hexagonal Au5Ag in P-62m
functional: PET-OMat-S (machine-learned potential)
ΔEf: -0.04 eV atom⁻¹

Ni3P2 in P-4m2
functional: HSE06
calculated band-gap energy: 0.00 eV

orthorhombic ordered Sn0.6Ge0.4 in Imm2, -1.5% uniaxial strain along [001]
functional: r²SCAN
unit-cell edge length a: 4.414 Å
b-axis length: 22.14 Å
lattice parameter c: 6.095 Å
volumetric mass density: 5.591 g cm⁻³
average nearest-neighbor distance: 2.621 Å
minimum first-shell distance around Sn: 2.651 Å

monoclinic C6H8N2O2 in P2_1/c
functional: r²SCAN0
calculated band-gap energy: 4.11 eV